Computed values

amorphous In-Ga-Zn-O (In:Ga:Zn = 2:1:1), O atom (bonded to 3 In at 2.07 to 2.17 Å), defect-free, quenched sample 2; LAK on r2SCAN geometries (remark: such values missed their lab check; a learned potential made the glass); ¹⁷O quadrupolar coupling constant C_Q: 3.69 MHz
a-InZnO (In:Zn = 1:5), metal with a share of the trapped electrons at interstitial H (charge -1; with two electrons trapped on metals); r2SCAN ΔSCF (remark: not checked against measurements; a learned potential made the glass; without the cell's charged background, about 0.2 eV higher per unit of positive charge; most sites may ionize in a larger cell; some sites include a lasting rearrangement of the glass; most sites are probably less stable than at charge +1); site-averaged In 3d CLS (5 In sites, site BE minus mean In BE in the defect-free film): -0.53 eV; lowest In 3d binding energy shift among 5 In sites with respect to the In average in the defect-free film: -0.80 eV; In 3d core-level binding energy shift relative to the In average in the defect-free film (maximum over 5 sites where the atom is In): -0.24 eV; site-averaged Zn 2p CLS (10 Zn sites, site BE minus mean Zn BE in the defect-free film): -0.07 eV; lowest Zn 2p binding energy shift among 10 Zn sites with respect to the Zn average in the defect-free film: -0.41 eV; Zn 2p core-level binding energy shift relative to the Zn average in the defect-free film (maximum over 10 sites where the atom is Zn): 0.52 eV
fully strained (unrelaxed in-plane) epitaxial Os layer on W(110); r2SCAN+rVV10 (remark: this method missed its lab check on wetting); wetting energy per atom for monolayer 1 (relative to unstrained bulk metal, negative if wetting is favorable): 0.12 eV; energy change per atom on transferring metal from its unstrained bulk to monolayer 2: 0.64 eV; energy change per atom on transferring metal from its unstrained bulk to monolayer 3: 0.45 eV; Δγ = (E_ML/sub − E_sub − N E_bulk)/A: 0.28 J m-2; first-layer binding energy per atom with respect to isolated gas-phase atoms (positive if bound): 8.44 eV; energy per atom to bury the first monolayer beneath the top substrate layer: 0.59 eV
low-density a-InGaZnO4 (ρ = 5.53 g/cm³), In atom (bonded to 5 O; to 6 O without the defect; 3.84 Å from the defect) at interstitial H (charge -1; as H on metal; nearest metals Ga at 1.5 Å, Ga at 2.5 Å, Zn at 2.8 Å, Ga at 3.3 Å and Ga at 3.4 Å); r2SCAN (remark: not checked against measurements; a learned potential made the glass; usually not the lowest form at this charge; includes a lasting rearrangement of the glass; without the cell's charged background, about 0.2 eV higher per unit of positive charge; with the core hole its sign may differ); In 1s BE shift (initial state only) vs. mean In BE of the defect-free film: 0.37 eV; defect-induced initial-state shift in the In 1s binding energy of the same atom: -0.02 eV
gaseous Nb(OMe)⁻, quartet, anion of: methoxoniobium; ωB97X-D3(BJ); r(Nb-O): 1.948 Å
clean TiN(100), TiCl4 adsorbed on a full inhibitor layer of acetic acid (bound by AcOH → C2H3O2* + ½ H2; 5.6 per nm²), less one molecule per cell,, 1.78 nm² cell, gas at 10 Pa; transition-state theory on r2SCAN+rVV10 (remark: not checked against measurements; with estimated vibrations); log10 of the equilibrium fractional coverage by the intact molecule at 250 °C, ignoring reactions: 0.0
gas-phase reaction Al(acac)I2 → Al(CH3C(O)CHC(CH2)O)I2 + H, acac: acetylacetonate; ωB97M-V//PBE0-D3(BJ) (remark: not checked against measurements); enthalpy change for the reaction at 298 K: 392.5 kJ mol⁻¹
reaction MoCp(CO)* → Mo(CO)* + (Cp)* on Mo(110); harmonic transition-state theory on r2SCAN+rVV10//rev-vdW-DF2 (remark: the same calculation in rev-vdW-DF2 missed its lab check on barriers; close to its periodic image, so may depend on the cell's size); log10 of the rate constant of the forward reaction in s⁻¹ at 200 °C: 1.5; log10 of the rate constant of the forward reaction in s⁻¹ at 300 °C: 3.4; log10 of the rate constant of the forward reaction in s⁻¹ at 400 °C: 4.8
substitutional N at the O site in a-InGaZnO with In:Ga:Zn = 2:2:1, mean over sites, Fermi level at the conduction band minimum, against ½N2 and ½O2; r2SCAN (remark: a learned potential made the glass; not checked against measurements, and a related check on crystals missed; a single hole may be bound too weakly); charged-state formation energy (q = 0): 4.63 eV
Ta5B6 (space group Cmmm); r2SCAN+rVV10//rev-vdW-DF2 (remark: not checked against measurements); enthalpy of formation at 298 K (harmonic approximation): -0.873 eV/atom
SrAg2Si2 (space group I4/mmm); r2SCAN (remark: not checked against measurements); PDOS_Si-s(E_F)/ΣPDOS(E_F): 5 %; Si p contribution to the projected density of states at the Fermi level: 65 %; Si d-state weight in the summed PDOS at E_F: 1 %
a-Al2O3 slab with 7.2 surface OH per nm², reaction Mo(MeCp)(CO)2(NO) → Mo(MeCp)(CO)(NO)* + CO (Mo(MeCp)(CO)2(NO) = dicarbonyl(methylcyclopentadienyl)(nitrosyl)molybdenum) at a full inhibitor layer of (dimethylamino)trimethylsilane (bound by SiMe3(NMe2) + H* → SiC3H9* + C2H7N; 2.7 per nm²), less one molecule per cell,, 1.11 nm² cell, gas at 10 Pa; transition-state theory on optB88-vdW//r2SCAN+rVV10 (remark: not checked against measurements; one patch of a glass that a learned potential made; the slab has a lower form; with estimated vibrations); Arrhenius activation energy for desorption of the gaseous product at 250 °C: 0.37 eV; lg(k_des/s⁻¹) for gaseous product desorption, T = 250 °C: 10.3